Relaxed structures from a DFT study of the aqueous oxidation of the Si-Si bond of SiF2-Si on an edge of a ten-atom cage cut from silicon and capped with H, as on a (100) face (a cluster model of silicon) by H2O2 with NH3; 3 further explicit waters, its parts already together, multistep oxidation

They can include metastable forms and fragments. Learned potentials proposed many of the starting structures.

The reactants' complex (2 F, 25 H, 1 N, 5 O and 10 Si atoms, singlet), relaxed in B3LYP-D4 in a continuum of water:
43
pbc="F F F"
F -2.612 0.947 -1.984
Si -1.444 0.156 -1.115
F -1.918 -1.362 -1.461
Si -1.863 0.964 1.054
Si -2.4 3.216 0.631
Si -0.619 4.264 -0.493
Si 1.247 4.203 0.931
Si 1.831 1.969 1.36
Si 0.027 0.934 2.444
Si 2.382 0.977 -0.693
Si 0.521 0.965 -2.118
Si -0.04 3.216 -2.519
O 0.848 -2.278 -0.767
O 0.25 -1.357 0.162
N 2.946 -3.075 0.615
O -0.62 -4.385 -1.708
O -2.629 -4.528 0.117
O -1.291 -2.801 1.732
H -3.021 0.255 1.668
H -3.652 3.307 -0.168
H -2.623 3.937 1.915
H -0.989 5.684 -0.768
H 0.928 4.903 2.207
H 2.395 4.91 0.297
H 3.025 1.936 2.256
H 0.371 -0.438 2.899
H -0.303 1.737 3.656
H 3.411 1.846 -1.335
H 2.986 -0.365 -0.517
H 0.799 0.259 -3.401
H -1.163 3.316 -3.492
H 1.127 3.942 -3.094
H 3.122 -2.425 1.385
H -0.309 -1.949 0.753
H 3.804 -3.111 0.059
H 2.823 -4.001 1.031
H 1.688 -2.602 -0.247
H -0.883 -4.156 -2.612
H -0.125 -3.595 -1.376
H -3.437 -4.128 -0.24
H -1.975 -4.503 -0.628
H -1.817 -3.448 1.192
H -0.801 -3.339 2.373

The products' complex (2 F, 25 H, 1 N, 5 O and 10 Si atoms, singlet), relaxed in B3LYP-D4 in a continuum of water:
43
pbc="F F F"
F 2.12 -0.176 1.247
Si 0.991 1.07 0.763
F -0.121 2.39 0.333
Si -0.311 0.64 2.674
Si -2.565 1.203 2.359
Si -3.559 -0.161 0.727
Si -3.428 -2.39 1.453
Si -1.178 -3.01 1.713
Si -0.204 -1.61 3.327
Si -0.148 -2.906 -0.395
Si -0.316 -0.783 -1.402
Si -2.548 -0.033 -1.389
O 0.681 0.298 -0.672
O 2.28 2.152 0.713
N 2.005 1.637 -3.34
O -0.121 3.143 -2.265
O 3.988 1.404 -1.385
O 3.734 -1.27 -0.655
H 0.213 1.466 3.806
H -3.33 0.983 3.622
H -2.725 2.638 1.996
H -4.996 0.218 0.582
H -4.147 -2.542 2.751
H -4.092 -3.287 0.464
H -1.117 -4.423 2.194
H -0.968 -1.815 4.592
H 1.199 -2.035 3.589
H -0.846 -3.882 -1.282
H 1.278 -3.323 -0.301
H 0.137 -0.89 -2.819
H -2.63 1.354 -1.928
H -3.324 -0.916 -2.308
H 2.009 3.063 0.524
H 2.765 1.544 -2.617
H 3.151 -0.982 0.08
H 1.2 2.186 -2.951
H 2.376 2.111 -4.17
H -0.969 2.874 -2.651
H -0.18 2.873 -1.322
H 3.486 1.746 -0.611
H 4.038 0.436 -1.208
H 4.489 -1.698 -0.225
H 1.679 0.704 -3.613

An intermediate (2 F, 25 H, 1 N, 5 O and 10 Si atoms, singlet), relaxed in B3LYP-D4 in a continuum of water:
43
pbc="F F F"
F -2.331 -0.808 -2.258
Si -1.363 0.238 -1.395
F -2.329 1.545 -2.011
Si -1.64 1.059 0.822
Si -1.743 3.399 0.688
Si 0.179 4.221 -0.386
Si 2.037 3.624 0.92
Si 2.18 1.283 1.061
Si 0.231 0.518 2.127
Si 2.478 0.476 -1.125
Si 0.607 0.991 -2.442
Si 0.483 3.333 -2.542
O -0.003 -2.17 -1.437
O -0.612 -1.178 -0.545
N 1.604 -3.178 0.65
O -1.949 -4.07 -1.483
O -0.31 -3.918 2.57
O -2.203 -2.794 0.96
H -2.879 0.545 1.484
H -2.968 3.847 -0.032
H -1.792 4.01 2.049
H 0.103 5.711 -0.467
H 1.91 4.213 2.284
H 3.283 4.173 0.313
H 3.373 0.922 1.886
H 0.323 -0.942 2.397
H 0.173 1.198 3.456
H 3.699 1.136 -1.675
H 2.757 -0.986 -1.104
H 0.805 0.459 -3.825
H -0.626 3.777 -3.433
H 1.741 3.918 -3.093
H 2.198 -2.416 0.994
H -1.663 -2.111 0.485
H 2.199 -3.967 0.381
H 0.941 -3.472 1.409
H 1.06 -2.847 -0.181
H -0.733 -2.838 -1.561
H -2.68 -3.919 -2.102
H -0.199 -3.388 3.375
H -1.075 -3.506 2.097
H -2.982 -2.329 1.3
H -2.282 -3.761 -0.611

An intermediate (2 F, 25 H, 1 N, 5 O and 10 Si atoms, singlet), relaxed in B3LYP-D4 in a continuum of water:
43
pbc="F F F"
F 1.308 -0.389 -2.774
Si 0.187 -0.808 -1.637
F -0.273 -2.169 -2.562
Si 0.799 -2.065 0.266
Si 0.443 -0.829 2.229
Si -1.777 -0.064 2.288
Si -3.197 -1.935 2.278
Si -2.883 -3.148 0.292
Si -0.657 -3.905 0.281
Si -3.413 -1.744 -1.52
Si -1.973 0.114 -1.556
Si -2.349 1.278 0.447
O 0.851 0.796 -0.642
O 0.706 2.054 -1.367
N 2.904 2.154 -2.794
O 3.312 2.785 1.699
O 3.394 0.799 -0.118
O 1.081 3.789 0.549
H 2.218 -2.525 0.191
H 0.655 -1.704 3.418
H 1.395 0.308 2.342
H -1.997 0.71 3.547
H -4.615 -1.49 2.386
H -2.907 -2.803 3.454
H -3.8 -4.327 0.291
H -0.405 -4.785 -0.893
H -0.448 -4.727 1.507
H -4.829 -1.31 -1.343
H -3.345 -2.509 -2.795
H -2.298 0.967 -2.736
H -3.805 1.581 0.563
H -1.627 2.575 0.505
H 1.841 0.754 -0.407
H 1.949 2.135 -2.252
H 2.822 1.668 -3.692
H 3.214 3.117 -2.958
H 3.595 1.671 -2.208
H 2.465 3.181 1.356
H 3.093 2.445 2.58
H 3.459 1.481 0.606
H 3.725 -0.027 0.266
H 0.288 3.776 1.105
H 0.895 3.124 -0.192

An intermediate (2 F, 25 H, 1 N, 5 O and 10 Si atoms, singlet), relaxed in B3LYP-D4 in a continuum of water:
43
pbc="F F F"
F -1.674 -0.316 1.93
Si -0.241 -0.485 1.106
F 0.532 -0.973 2.55
Si 0.276 -2.451 -0.077
Si 2.389 -3.117 0.698
Si 3.928 -1.367 0.39
Si 4.062 -0.911 -1.91
Si 1.963 -0.22 -2.708
Si 0.449 -1.984 -2.37
Si 1.373 1.753 -1.577
Si 1.207 1.329 0.724
Si 3.309 0.618 1.489
O -2.429 2.534 -0.224
O -3.827 2.279 -0.46
N -2.28 2.739 2.355
O -1.332 0.117 -0.51
O -4.426 0.045 1.147
O -3.441 -1.425 -0.972
H -0.733 -3.524 0.169
H 2.329 -3.512 2.132
H 2.878 -4.297 -0.072
H 5.27 -1.8 0.881
H 4.505 -2.131 -2.643
H 5.073 0.156 -2.156
H 2.069 0.065 -4.17
H -0.877 -1.668 -2.964
H 0.982 -3.179 -3.085
H 2.451 2.754 -1.825
H 0.11 2.318 -2.124
H 0.774 2.552 1.46
H 3.298 0.415 2.963
H 4.346 1.647 1.188
H -2.374 2.64 0.834
H -4.217 3.171 -0.495
H -3.092 3.186 2.789
H -1.453 3.261 2.654
H -2.202 1.799 2.75
H -1.736 1.03 -0.435
H -2.095 -0.493 -0.737
H -4.336 0.891 0.661
H -3.568 -0.055 1.595
H -3.292 -2.354 -0.736
H -3.948 -1.039 -0.216
